dopant–vacancy pair (Al on the Hf site, O vacancy) at the head-to-tail 90° (011) domain wall in the Pca21 phase of HfO2, a twin that exchanges b and c, by the operation (a,c,b), charge +1, defect at (0.5, 0, 0.5) and (0.25, -0.25, 0.75) of the non-polar parent's cell, 3-fold O site, one defect per 74 Å² of wall, wall moving with oxygen staying in its cation tetrahedron
functional: LDA on r²SCAN+rVV10 geometries
remark: not checked against measurements; the periodic cell distorts the wall's potential step; the wall slides freely from some places; only estimated from the clean wall's barrier; uncorrected for its images' field, which can attract the wall
overall activation energy for the domain wall to cross the defect, easier direction: 0.569 eV
largest overall uphill energy for the domain wall to get past the defect, harder of the two directions: 1.525 eV

low quartz (silicon dioxide), boron-germanium pair (B_Si–Ge_Si), net spin 1 μB at charge 0 and 0 μB at charge -1
functional: HSE
(0/-1) defect level above the top of the valence band: 1.88 eV
(0/-1) defect level below the bottom of the conduction band: 5.95 eV

reaction of adsorbed SiH4 with adsorbed Br to give adsorbed SiH3 and adsorbed HBr on Mo(321) pre-covered with 6.3 Br atoms per nm², 1.11 nm² cell
functional: optB88-vdW//rev-vdW-DF2
remark: not checked against measurements; the layer rearranges into a higher form than its reference, and a lower one may exist; an adsorbed state may be short-lived; it may split as it lands
ΔE_rxn (species adsorbed separately): 0.56 eV

pristine bixbyite-type In2O3(111), surface In atom (bonded to 4 O, and to F of the adsorbate; 1.0 Å below the adsorbate-free surface's top heavy atom) beside reacted F2 (split into 2 × F (on In)), coverage 0.56 per nm²
functional: PBEsol ΔSCF on r²SCAN+rVV10 geometries
remark: its lab check passed, but had no case like this; other products may be lower
EB(In 3d5/2) − EB(substrate In 3d5/2): 0.78 eV

reaction of GeH2(NH2)2 with NH3 to form GeH(NH2)3 and H2 in the gas phase
functional: ωB97X-D3(BJ)
activation entropy ΔS‡ at 298 K and 1 bar for the singlet pathway from isolated reactants: -161.3 J/(mol K)
ΔZPVE from the separated reactants to the singlet TS: -2.9 kJ mol⁻¹

amorphous gallium zinc oxide with an atomic Ga:Zn ratio of 5:1, Ga atom (bonded to 4 O at 1.81 to 1.92 Å), defect-free, quenched sample 3
functional: LAK on r²SCAN geometries
remark: such values missed their lab check; a learned potential made the glass
quadrupole interaction constant C_Q of the ⁷¹Ga nucleus: 20.2 MHz

product complex of the gas-phase protolysis Rh(MeCp)(chd) + HBr → Rh(chd)Br + MeCpH, singlet; MeCpH: 1-methylcyclopentadiene, chd: 1,3-cyclohexadiene
functional: ωB97X-D3(BJ)
S − S(separated reactants) at 298 K and 1 bar: -161.4 J/(mol K)
net Hirshfeld charge on the first reactant moiety: 0.30 e

gaseous SiMe2(NC4H8), name: dimethyl(pyrrolidino)silicon
functional: binary-encounter-Bethe (BEB) theory on G0W0 levels//ωB97X-D3(BJ)
remark: not checked against measurements
total electron-impact ionization cross section at 50 eV: 22.9 Å²
total electron-impact ionization cross section at 70 eV: 23.9 Å²
total electron-impact ionization cross section at 100 eV: 22.9 Å²
total electron-impact ionization cross section at 200 eV: 17.8 Å²
total electron-impact ionization cross section at 500 eV: 10.3 Å²
total electron-impact ionization cross section at 1000 eV: 6.17 Å²